Sn4S3Se (Imm2), -2% uniaxial strain along [100]
functional: LDA
average volume per atom: 23.1 Å3/atom

trigonal PbGeCSi (P3m1)
functional: PBEsol
calculated band-gap energy: 0.00 eV

tetragonal nickel monoselenide (P4/nmm)
functional: LDA
DOS near E_F (about ±0.2 eV): 1.293 states/eV per atom
Fermi-surface average of v_F: 2.890 10⁵ m/s

tetragonal BaCaRu2O6 (P4/mmm), at the lattice parameters of BaPbRu2O6
functional: PBE
spin polarization P close to the Fermi level: -3.22 %
maximum site-projected spin moment: 1.218 Bohr magnetons

tetragonal In3PSb2 (I-4m2), biaxial ε_∥ = +0.5%, (001) plane
functional: PET-MAD-S 1.6 (machine-learned potential)
average volume per atom: 31.8 Å3/atom

trigonal ScAl5N6 (P3m1)
functional: PET-MAD-S 1.6 (machine-learned potential)
E_f: -1.64 eV atom⁻¹

rhombohedral zinc tin trioxide (R32)
functional: PBEsol
E_f: -1.61 eV atom⁻¹

indium monobromide, ultrathin sheet
functional: SevenNet-0 (machine-learned potential)
average in-plane Young's modulus of the sheet: 11.55 N/m

hexagonal Ba6AgIn (P-6m2), pressure: 1 GPa
functional: PBEsol
DOS near E_F (about ±0.2 eV): 1.362 states/eV per atom

GaAlN2 (P3m1)
functional: SevenNet-l3i5+D3(BJ) (machine-learned potential)
relative energy E_rel (reference: Pmn21 structure): 1.03 meV atom⁻¹

cubic CoPb (Pm-3m), at the lattice parameters of CoSn
functional: PBEsol
net magnetization: 0.29 μB per atom

rhombohedral TaVC2 (R-3m)
functional: LDA
remark: doubtful: it includes the strain energy of another functional's geometry
E_f: -0.55 eV atom⁻¹

monoclinic Ti3ZrO8 (Pm), at the lattice parameters of Ti3GeO8
functional: r2SCAN
average nearest-neighbor distance: 1.858 Å
mean distance between the zirconium site and the 5 closest atoms: 2.023 Å

trigonal Cd2MgSe3 (P3m1), under uniaxial strain of +1.5% in the [1-100] direction
functional: PBE
average volume per atom: 28.7 Å3/atom

monoclinic manganous bromide (C2/m)
functional: r2SCAN
net magnetization: 0.00 μB per atom

tetragonal MgCuPBr (P4/mmm), at the lattice parameters of MgCuAsBr
functional: PBE
average nearest-neighbor distance: 2.639 Å
mean distance between the phosphorus site and the 6 closest atoms: 2.721 Å

MoSTe, sheet
functional: r2SCAN
remark: doubtful
ionization potential: 5.59 eV

ScGaO3 (C2/m)
functional: MACE-MPA-0 (machine-learned potential)
lowest zone-center optical phonon frequency (negative if imaginary): 95.43 1/cm

orthorhombic PbSiCSn (Pmm2), under uniaxial strain of +1% in the [010] direction
functional: rev-vdW-DF2
DOS near E_F (about ±0.2 eV): 0.278 states/eV per atom
Fermi-surface average of v_F: 8.671 10⁵ m/s
longitudinal stress in uniaxial tension (+) or compression (−): 0.820 GPa

Ca3CTe (Pm-3m)
functional: PET-MAD-S 1.6 (machine-learned potential)
E_f: -0.75 eV atom⁻¹

trigonal Ge2BiSbTe5 (P3m1)
functional: HSEsol
calculated lowest direct band-gap energy E_dir: 0.684 eV

tetragonal Ba2ZrSnO6 (P4/mmm), P4/mmm ordering, 67% unlike pairs
functional: PET-OMat-S (machine-learned potential)
configurational energy (I4/m ordering taken as zero): 6.438 meV atom⁻¹

tetragonal tungstia (P4/ncc)
functional: LDA
E_f: -2.46 eV atom⁻¹
observed: WO3 (yellow, P21/c): formation enthalpy = -200.8 kcal/mol (298 K)

α-Zr (P63/mmc), -3.6% biaxial strain in the (0001) plane, other dimensions held
functional: PBEsol
remark: without LO-TO splitting
maximum zone-center phonon frequency (no LO-TO splitting): 197 1/cm